Simulation summary

## ordered GeSe$_{0.75}$S$_{0.25}$ (space group P$\bar{1}$), Pt in an interstitial position, ordered alloy, chemical potentials referenced to the elemental phases
HSE06 results
remark: a lower state may be missing; a hybrid suits this metal reservoir poorly; not checked against measurements
formation energy with the Fermi level at midgap: 0.01 eV
equilibrium charge state for a mid-gap Fermi level: 0.00 e
charge-state +2 formation energy (E$_{F}$ at the VB maximum): -0.52 eV
charge-state 0 formation energy (E$_{F}$ at the VB maximum): 0.01 eV

## HfZrO4 (space group P21), interstitial Cr, an ordered alloy, with the pure elements as reservoirs
rev-vdW-DF2 with HSE06 band edges results
remark: a lower state may be missing; not checked against measurements
formation energy with the Fermi level at midgap: 2.48 eV
equilibrium charge state for a mid-gap Fermi level: 3 e